Calculated properties

amorphous HfO2 surface with an OH density of 6.7 nm⁻², reaction O-H* + HfCp(NMe2)3 → O-Hf(C5H5)(NMe2)2* + HNMe2 (HfCp(NMe2)3 = (cyclopentadienyl)tris(dimethylamido)hafnium) at a full inhibitor layer of trichloro(propyl)silane (bound by Si(nPr)Cl3 + H* → SiC3H7Cl2* + HCl; 2.5 per nm²), lateral cell area 1.19 nm², under 10 Pa of gas by transition-state theory on HSE06-D3(BJ)//r2SCAN+rVV10 (remark: not checked against measurements; a higher saddle may lie on the way; a spectator ligand has slipped on or left its metal; an unconfirmed saddle; one patch of a glass that a learned potential made; with estimated vibrations) => log10 of the net rate per site in s⁻¹, ignoring competing reactions (150 °C) -31.9, log10 of the net rate per site in s⁻¹, ignoring competing reactions (250 °C) -27.2, log10 of the net rate per site in s⁻¹, ignoring competing reactions (350 °C) -24.0
(2×1)-reconstructed Si0.5Ge0.5(100) with each dimer atom capped by one H, reaction PCl3 → PCl2* + Cl* (opening one of the surface's Si-Ge bonds), lateral cell area 1.22 nm², under 10 Pa of gas by transition-state theory on rev-vdW-DF2//r2SCAN+rVV10 (remark: this method missed its lab check on sticking probabilities; a lower path may exist; one random arrangement of the alloy; with estimated vibrations) => log10 of the net rate per site in s⁻¹, ignoring competing reactions (150 °C) -12.6, log10 of the net rate per site in s⁻¹, ignoring competing reactions (250 °C) -10.2, log10 of the net rate per site in s⁻¹, ignoring competing reactions (350 °C) -8.6, log10 of the net rate per site in s⁻¹, ignoring competing reactions (450 °C) -7.6
amorphous Al2O3 with 7.2 OH per nm², reaction O-H* + MoO2Br2 → O-MoO2Br* + HBr at a full inhibitor layer of bis(dimethylamino)dimethylsilane (bound by SiMe2(NMe2)2 + H* → SiC4H12N* + C2H7N; 1.8 per nm²), 1.11 nm² cell, gas at 10 Pa by transition-state theory on HSE06-D3(BJ)//r2SCAN+rVV10 (remark: not checked against measurements; an unconfirmed saddle; one patch of a glass that a learned potential made; the slab has a lower form; with estimated vibrations) => log10 of the net rate per site in s⁻¹, ignoring competing reactions (250 °C) 3.5, log10 of the net rate per site in s⁻¹, ignoring competing reactions (400 °C) 3.3, log10 of the net rate per site in s⁻¹, ignoring competing reactions (550 °C) 2.6
amorphous Ta2O5 with 4.7 OH per nm², reaction O-H* + Ru(EtCp)2 → O-Ru(EtCp)* + EtCpH (Ru(EtCp)2 = bis(ethylcyclopentadienyl)ruthenium) at a full inhibitor layer of acetylacetone (enol) (bound by Hacac + OH* → C5H7O2* + H2O; 3.1 per nm²), less one molecule per cell,, 1.27 nm² cell, gas at 10 Pa by transition-state theory on rev-vdW-DF2//r2SCAN+rVV10 (remark: not checked against measurements; a lower path may exist; one patch of a glass that a learned potential made; the slab has a lower form; with estimated vibrations) => log10 of the net rate per site in s⁻¹, ignoring competing reactions (150 °C) -20.5, log10 of the net rate per site in s⁻¹, ignoring competing reactions (250 °C) -17.1, log10 of the net rate per site in s⁻¹, ignoring competing reactions (350 °C) -14.7